Computed values

ZnInGa (space group P4/nmm, No. 129)
functional: DFT (PBEsol)
remark: doubtful: the k-mesh, or the interpolation on it, may be too coarse
a-axis lattice constant: 3.949 Å
length of lattice vector c: 7.387 Å